| Compound | Space group | System | Method | Remark | Result |
|---|---|---|---|---|---|
| cubic IrPdCuGa intermetallic | F-43m | neutral antisite Cu on the Ga sublattice (Cu_Ga), 32-atom host supercell | HSE06 | - | density of states within about 0.4 eV of the Fermi level 0.346 states/eV per atom |
| Dy2Pd2Cd | P4/mbm | - | PET-OMat-S (machine-learned potential) | - | volume 22.3 Å³ per atom |
| tetragonal Th2Pd2In intermetallic | P4/mbm | (100) surface plane, 3.9 Å thick film | r²SCAN | - | work function 3.20 eV |
| L12 TaCo3 | Pm-3m | Zr atom occupying a Co lattice site (Zr_Co), 1/24 substitution | r2SCAN+rVV10 | - | density of states within about 0.4 eV of the Fermi level 0.807 states/eV per atom |
| hexagonal GeO2 | - | Zn atom occupying a Ge lattice site (Zn_Ge), 1/9 substitution | GGA-PBEsol | - | substitution energy 5.40 eV |
| monoclinic BaP2O4H4 | P2/c | neutral vacant O site (Va_O), supercell size: 44 atoms, reference: pure elements | rev-vdW-DF2 | doubtful: it relaxed to a cell whose proportions differ from the given one's by over 8% | defect formation energy 4.34 eV |
| monoclinic ordered Ge0.8Sn0.1Si0.1 | Cm | - | PET-MAD-S 1.6 (machine-learned potential) | - | bulk modulus 61 GPa |
| hexagonal BaAuO2 (barium gold oxide) | P6_3/mmc | - | mBEEF | doubtful: a missing or small moment may come from starting with too little spin, or none | density of states within about 0.2 eV of the Fermi level 1.653 states/eV per atom |
| ZnGa5O8 | I-4m2 | neutral O vacancy (next to 4 Ga), 28-atom cell | r²SCAN | - | mean outward shift of the defect site's first shell of neighbours -0.109 Å; largest shift of a host atom 0.255 Å |
| Mg2SiO4 | Cmc21 | Ge substituting for Mg (6-fold site), 1 in 20 | optPBE-vdW | - | substitution energy 5.42 eV |
| beta-HgS | - | Re atom occupying a Hg lattice site (Re_Hg), 1/16 substitution | r²SCAN | - | lattice constant a 5.927 Å; mean distance from the doped site to its 4 nearest neighbours 2.254 Å; change in volume per atom -0.583 % |
| orthorhombic V4C2Si | Cmcm | neutral vacant Si site (Va_Si), 42-atom host supercell | r²SCAN | - | density of states within about 0.4 eV of the Fermi level 0.587 states/eV per atom |